| Compound | Symmetry | System | Method | Remark | Result |
|---|---|---|---|---|---|
| CaTaIr | P4/nmm | - | rSCAN | - | density of states within about 0.2 eV of the Fermi level 0.630 states/eV per atom |
| L12 ZrRh₃ | - | +2.4% (111) biaxial strain | r2SCAN-L | - | density of states within about 0.2 eV of the Fermi level 0.946 states/eV per atom; mean Fermi velocity 4.116 10⁵ m/s; energy relative to the unstrained cell 22.38 meV/atom; mean in-plane stress, positive in tension 9.355 GPa |
| HfTaSi₂C₄ | P3m1, No. 156 | - | r2SCAN+SOC | - | density of states within about 0.2 eV of the Fermi level 0.243 states/eV per atom |
| V₂TaSn intermetallic | Cmcm, No. 63 | -2.25% (001) biaxial strain | BLYP | - | density of states within about 0.2 eV of the Fermi level 0.944 states/eV per atom |
| Pt₂Cu₅Ni intermetallic | I4/mmm, No. 139 | +1% (100) biaxial strain | r2SCAN+SOC | doubtful: the average over energy may be far from the value at the Fermi level itself, and can even change the other way | density of states within about 0.2 eV of the Fermi level 0.694 states/eV per atom |
| PdCu | P4/mmm | on the lattice of AuCu | N12 | - | density of states within about 0.2 eV of the Fermi level 0.526 states/eV per atom; mean Fermi velocity 5.642 10⁵ m/s |
| Nb3N | R-3c | - | PBEsol | - | density of states within about 0.2 eV of the Fermi level 0.693 states/eV per atom |
| RhNiAl₂ intermetallic | Cm, No. 8 | - | HSE06 | - | density of states within about 0.2 eV of the Fermi level 0.276 states/eV per atom; mean Fermi velocity 6.776 10⁵ m/s |
| V5Mo | P-3m1 | +2.4% biaxial strain in the (0001) plane, other dimensions held | OFR2 | - | density of states within about 0.2 eV of the Fermi level 1.508 states/eV per atom; energy relative to the unstrained cell 19.64 meV/atom; mean in-plane stress, positive in tension 9.394 GPa |
| PdAu₂In intermetallic | P4/mmm, No. 123 | - | PBEsol+SOC | - | density of states within about 0.2 eV of the Fermi level 0.457 states/eV per atom |
| SbSO | I4/mmm | -2% uniaxial strain along [110] | LDA | - | density of states within about 0.2 eV of the Fermi level 0.095 states/eV per atom |
| PbTe₂ (lead telluride) | I4/mcm, No. 140 | - | HSE06 | - | density of states within about 0.2 eV of the Fermi level 0.033 states/eV per atom |
| LiPr₂Se₃H | Immm, No. 71 | - | v2-sregTM | - | density of states within about 0.2 eV of the Fermi level 0.634 states/eV per atom; spin polarisation near the Fermi level 95.43 %; largest spin moment on one atom 1.958 μB |
| Zr₃CuZn₂ intermetallic | P4/mmm, No. 123 | - | HSE06 | - | density of states within about 0.2 eV of the Fermi level 0.700 states/eV per atom |
| MoSi2-type Au₂Al | I4/mmm, No. 139 | uniaxial [110] strain of +1.6% | OFR2 | - | density of states within about 0.2 eV of the Fermi level 0.244 states/eV per atom; mean Fermi velocity 11.53 10⁵ m/s; energy relative to the unstrained cell 1.299 meV/atom; uniaxial stress, positive in tension 1.511 GPa |
| TiRh₄Pt intermetallic | F4̄3m, No. 216 | - | PBEsol | - | density of states within about 0.2 eV of the Fermi level 1.519 states/eV per atom; shear modulus (Hill average) 95.36 GPa; Young's modulus (Hill average) 253.2 GPa; elastic constant C11 355.2 GPa; elastic constant C12 189.5 GPa; elastic constant C44 104.7 GPa |
| Ba₂SrNa intermetallic | P4mm, No. 99 | in the unit cell of Ba₂SrCa | PBEsol | - | density of states within about 0.2 eV of the Fermi level 1.149 states/eV per atom; mean Fermi velocity 2.895 10⁵ m/s; Drude plasma energy (mean over directions) 2.510 eV; Drude plasma energy (in the basal plane) 2.727 eV; Drude plasma energy (along c) 2.007 eV; resistivity times mean free path, ρλ (mean over directions) 26.35 10⁻¹⁶ Ω m² |
| Pd₃Au intermetallic | I4/mmm, No. 139 | - | optB88-vdW | - | density of states within about 0.2 eV of the Fermi level 1.672 states/eV per atom; mean Fermi velocity 2.274 10⁵ m/s |
| LaCuAl₆ intermetallic | P4/mmm, No. 123 | - | LDA | - | density of states within about 0.2 eV of the Fermi level 0.301 states/eV per atom |
| CoCuPd₈ intermetallic | Cmmm, No. 65 | - | r2SCAN | - | density of states within about 0.2 eV of the Fermi level 1.076 states/eV per atom; spin polarisation near the Fermi level -58.14 %; largest spin moment on one atom 2.384 μB |
| Ti₂InC MAX phase | - | -2.25% strain along the [0001] axis, no transverse cell relaxation | r2SCAN | - | density of states within about 0.2 eV of the Fermi level 0.288 states/eV per atom; energy relative to the unstrained cell 6.658 meV/atom; uniaxial stress, positive in tension -6.447 GPa |
| SiGe₄C | P3m1, No. 156 | uniaxial [11̄00] strain of +1.5% | GFN1-xTB (tight binding) | - | density of states within about 0.2 eV of the Fermi level 0.124 states/eV per atom; energy relative to the unstrained cell -0.252 meV/atom; uniaxial stress, positive in tension -0.304 GPa |
| VWCr₂ intermetallic | Fm3̄m, No. 225 | - | HSEsol | - | density of states within about 0.2 eV of the Fermi level 0.476 states/eV per atom; mean Fermi velocity 6.266 10⁵ m/s |
| 1T-palladium ditelluride | - | uniaxial [0001] strain of -1.5% | HSE06 | - | density of states within about 0.2 eV of the Fermi level 0.389 states/eV per atom; mean Fermi velocity 7.086 10⁵ m/s; energy relative to the unstrained cell 0.925 meV/atom; uniaxial stress, positive in tension -0.888 GPa |